Computed values

| formula | system | theory | remark | result |
|---|---|---|---|---|
| amorphous HfO2 surface bearing 6.7 OH groups per nm² | reaction Hf(NEtMe)4 → HfC12H32N4(H)* (in which the surface's O-H bond parts, with what it took from the surface in brackets; Hf(NEtMe)4 = tetrakis(ethylmethylamido)hafnium) at a full inhibitor layer of ethanol (bound by EtOH + OH* → C2H5O* + H2O; 5.9 per nm²), less one molecule per cell,, supercell area 1.19 nm², p_gas = 10 Pa | transition-state theory on optB88-vdW//r2SCAN+rVV10 | not checked against measurements; an unconfirmed saddle; crowded by its periodic images; one patch of a glass that a learned potential made; with estimated vibrations | activation energy for reaction out of the adsorbed state from the Arrhenius equation at 250 °C 0.66 eV; log10 k_fwd (k_fwd in s⁻¹, adsorbed reactant) at 250 °C 5.6; log10 of the forward rate per site in s⁻¹ at 250 °C, ignoring the reverse reaction 0.9 |
| SiOCH model surface of methylated a-SiO2 (2.8 Si-CH3/nm², 1.4 OH/nm²) | reaction O-H* + Ni(dmap)2 → O-Ni(dmap)* + Hdmap (Ni(dmap)2 = bis(1-dimethylamino-2-propoxo)nickel) at a full inhibitor layer of (dimethylamino)trimethylsilane (bound by SiMe3(NMe2) + H* → SiC3H9* + C2H7N; 0.7 per nm²), supercell area 1.45 nm², p_gas = 10 Pa | transition-state theory on ωB97M-V//r2SCAN+rVV10 | not checked against measurements; an unconfirmed saddle; one patch of a glass that a learned potential made; the slab may have a lower form; with estimated vibrations | activation energy for reaction out of the adsorbed state from the Arrhenius equation at 250 °C 0.52 eV; log10 k_fwd (k_fwd in s⁻¹, adsorbed reactant) at 250 °C 9.2; log10 of the reactive sticking probability at 250 °C -4.2 |
| bare TiN(100) surface | reaction [C8H18O3P]* + Mo(CO)6 → [C8H18O3P]Mo(CO)5* + CO at a full inhibitor layer of octylphosphonic acid (bound by OctPO3H2 → PC8H18O3* + ½ H2; 5.0 per nm²), supercell area 1.78 nm², p_gas = 10 Pa | transition-state theory on optB88-vdW//r2SCAN+rVV10 | not checked against measurements; from a constrained structure, not a true saddle; with estimated vibrations | activation energy for reaction out of the adsorbed state from the Arrhenius equation at 250 °C 3.90 eV; log10 k_fwd (k_fwd in s⁻¹, adsorbed reactant) at 250 °C -27.0; log10 of the reactive sticking probability at 250 °C -38.9 |